Simulation summary

At the r2SCAN level, the GaInAsSb (010) surface (space group Cm, #8) (film 6.5 angstroms in thickness) shows an electron affinity (EA) of 4.54 eV.
According to PBEsol, gallium incorporated on the silicon sublattice (Ga_Si) in Zr₃C₂Si (space group P6₃/mmc, #194) (1 of 8 replaced) has a DOS within ~0.4 eV of E_F of 0.273 states/eV per atom.
According to MS-PBEl, a neutral phosphorus-on-germanium antisite (P_Ge) in Cu₂Zr₂GeSiP₂ (space group P-4m2, #115) (32 atoms/cell) has a DOS within ~0.4 eV of E_F of 0.212 states/eV per atom.
At the r2SCAN+rVV10 level, TiNi2Si2 (space group I4/mmm) shows a DOS within ~0.4 eV of E_F of 0.654 states/eV per atom.
According to PBEsol, the HgMgTe₂ (11-20) surface (space group P3m1, #156) (film 4.6 angstroms in thickness) has an IP of 5.61 eV.
According to HSE06, the NiPtSb₄ (110) surface (space group P2/m, #10) (film 12.6 angstroms in thickness) has a calculated band gap of 0.00 eV.
According to PBEsol, the AlZnPd₂Sr (100) surface (space group I-4m2, #119) (film 8.3 angstroms in thickness) has a work function φ of 3.82 eV.
At the r2SCAN level, the (110) surface of ScZrRuFe (space group F-43m) (4.5 Å film) shows a work function φ of 3.62 eV.
According to LDA, In₂NiIrMg₄ (space group P-6m2, #187) (remark: doubtful: it includes the strain energy of another functional's geometry) has a formation energy per atom of -0.26 eV/atom.
According to r2SCAN, palladium incorporated on the gold sublattice (Pd_Au) in Zn₃Au₂ (space group P-3m1, #164) (1 of 18 replaced) has a unit-cell parameter a of 4.317 Å, a lattice parameter c of 5.292 Å, a mean distance between the dopant and its 11 nearest neighbours of 2.700 Å and a change in average atomic volume of -0.376 %.
According to SCAN+rVV10, a neutral gallium-on-silver antisite (Ga_Ag) in Ga₃AgBa (space group I4mm, #107) (25-atom supercell, referenced to the pure elements) (remark: doubtful: it includes the strain energy of another functional's geometry) has an energy of formation of -0.46 eV.
According to PET-OMAD-S (machine-learned potential), Ga₂Y₈InMg₅ (space group P4/mmm, #123) (intermediate pair configuration) has a pair interaction energy (negative = attractive) of -0.007 eV.
According to r2SCAN, the Al₂In₃As₄Sb (010) surface (space group Imm2, #44) (film 8.5 angstroms in thickness) has a surface energy σ of 0.62 J m-2.
According to HSE06, a neutral molybdenum-on-rhodium antisite (Mo_Rh) (site 2 of 3) in Rh₅IrMo₂ (space group Amm2, #38) (32-atom supercell, referenced to the pure elements) (remark: doubtful: it includes the strain energy of another functional's geometry) has an energy of formation of 0.01 eV.
According to r2SCAN, the (110) surface of TiVO3 (space group P21/m) (9.8 Å film) (remark: doubtful) has a mean nearest-neighbour distance of 1.917 Å, a separation of the film's two opposite outermost atomic planes of 8.974 Å and a minimum atomic pair distance r_min of 1.816 Å.
At the HSE06 level, germanium incorporated on the antimony sublattice (Ge_Sb) in Sn₂Sb₂Se₅ (space group P-3m1, #164) (1 of 8 replaced) (remark: doubtful: it includes the strain energy of another functional's geometry) shows a substitution energy of 0.34 eV.